First-principles data

Crystal & Case & Method & Remark & Initial-state energy, E$_{IS}$, with the lone neutral dangling bond and H$_2$O in the gas phase as the energy zero [eV] & Apparent activation energy relative to the separated neutral dangling bond and gas-phase H$_2$O [eV] & E$_{FS}$ − E(DB⁰) − E(H$_2$O, gas) [eV] \\
\hline
a Si dangling bond (backed by two Si and one O) near the interface of SiO2 on Si0.75Ge0.25(001) strained to Si & 0.7 Å into the Si0.75Ge0.25 from interface 2, total charge 0, reaction: Si• + H2O → Si-OH + H & r²SCAN+rVV10 & one path at one site in one model; the released atom ends up bonded, not free; not checked against measurements & 0.60 & 0.68 & -0.49 \\